Simulation summary

According to r2SCAN+SOC, neutral antisite Ga on the Sb sublattice (Ga_Sb) in Ca4GaSb [P4/mmm] (24-atom simulation cell, with respect to the elemental phases) has a defect formation enthalpy ΔHf of 2.6 eV.

According to r²SCAN, a neutral missing Se atom (V_Se) in Ga2SSe2 [I41md] (30-atom simulation cell, with respect to the elemental phases) has a defect formation enthalpy ΔHf of 2.2 eV.

According to HSE06, a neutral native Au interstitial (Au_i) in Au3In4 [C2/m] (28-atom simulation cell, Au-rich chemical potentials) (remark: doubtful: it includes the strain energy of another functional's geometry) has a defect formation enthalpy ΔHf of 0.2 eV.

According to r²SCAN, a neutral missing Pd atom (V_Pd) (site 5 of 7) in Pd13In3 [Amm2] (32-atom simulation cell, Pd-rich chemical potentials) has a defect formation enthalpy ΔHf of 1.3 eV.

At the HSE06+D3(BJ) level, a neutral missing Se atom (V_Se) (site 1 of 4) in TaPt2S2Se4 [P3m1] (36-atom simulation cell, with respect to the elemental phases) (remark: doubtful: it includes the strain energy of another functional's geometry) shows a defect formation enthalpy ΔHf of 2.4 eV.

At the HSE06 level, a neutral missing N atom (Va_N) (next to 3 Cr and 3 V) in CrV2WN4 [P-6m2] (32-atom simulation cell, with respect to the elemental phases) (remark: doubtful: it includes the strain energy of another functional's geometry) shows a defect formation enthalpy ΔHf of 1.1 eV.

At the r2SCAN+rVV10 level, a neutral missing Nb atom (V_Nb) (site 3 of 5) in TaNb14Rh [P4/mmm] (32-atom simulation cell, with respect to the elemental phases) shows a defect formation enthalpy ΔHf of 3.2 eV.

At the r²SCAN level, neutral antisite Tl on the Bi sublattice (Tl_Bi) in ScTl2BiSe4 [P2/m] (32-atom simulation cell, with respect to the elemental phases) shows a defect formation enthalpy ΔHf of 0.8 eV.